Calculated properties

Calculations on interstitial H near the interface of SiO2 on Si0.75Ge0.25(110) strained to Si (0.4 Å into the amorphous SiO2 from interface 1, bonded to 1 Si at charge +1, bonded to 1 Si at charge -1) with TASK (remark: one site in one model; a metastable level in HSE06; the same calculation in HSE06 missed its lab check) yield an E_t − E_v (+1/0), Si0.75Ge0.25 of 0.67 eV.
Calculations on Au on Si's site near the interface of pseudomorphic Si0.75Ge0.25 on Si(001) (distance from interface 1 into Si0.75Ge0.25 = 2.1 Å, 4 bonds to Si) with r2SCAN (remark: one site in one model) yield an E_t − E_v (0/-1), Si0.75Ge0.25 of 0.22 eV.